## V$_{4}$AuAlC$_{2}$ (P-6m2)
OFR2 results
calculated VBM–CBM gap: 0.0 eV

## AgInZrTe$_{3}$ (P2$_{1}$/m)
DFT-HSE06 results
calculated VBM–CBM gap: 0.4 eV

## Fe3GaSi2 (P6/mmm), +1.6% biaxial strain in the (0001) plane
DFT (LDA) results
calculated VBM–CBM gap: 0.0 eV

## indium orthoniobate (F-43m)
DFT-PBEsol results
calculated VBM–CBM gap: 4.5 eV

## ordered PbGe$_{0.25}$Sn$_{0.75}$ (Amm2)
DFT-PBEsol results
calculated VBM–CBM gap: 0.0 eV

## AlB4P3As2 (R3m)
revPBE0 results
calculated VBM–CBM gap: 1.6 eV

## ordered Sr$_{0.5}$Ca$_{0.5}$Br$_{2}$ (Cmmm), on the lattice of SrCaCl4
DFT-HSE06 results
calculated VBM–CBM gap: 5.7 eV

## β-cristobalite silicon(IV) oxide (I-42d), +1.5% biaxial strain in the (100) plane
DFT-PBEsol results
calculated VBM–CBM gap: 5.7 eV
expt.: unstrained SiO2 (quartz, P3121): band gap 9.0 eV (approximate)

## Ca$_{2}$PbCl$_{6}$ (C2/m), on the lattice of Ca2PbBr6
DFT-HSE06 results
calculated VBM–CBM gap: 5.0 eV

## HfPdNi2Ge2 (P4mm)
DFT-PBEsol results
calculated VBM–CBM gap: 0.0 eV

## La2GaSi2 (Immm)
DFT-r2SCAN results
calculated VBM–CBM gap: 0.0 eV

## TaTi$_{2}$SiC$_{4}$ (P3m1)
DFT-HSE06 results
calculated VBM–CBM gap: 0.0 eV

## Zr$_{2}$Co$_{3}$Al (R-3m)
r2SCAN+rVV10 results
calculated VBM–CBM gap: 0.0 eV

## α-zinc(II) chloride
DD-r2SCANH results
calculated VBM–CBM gap: 7.7 eV

## Sr$_{2}$AsCl (R-3m), +2% biaxial strain in the (0001) plane
DFT-HSE06 results
calculated VBM–CBM gap: 2.1 eV

## CdSiF6 (R-3), +2% biaxial strain in the (10-10) plane
DD-PBE0 results
calculated VBM–CBM gap: 11.5 eV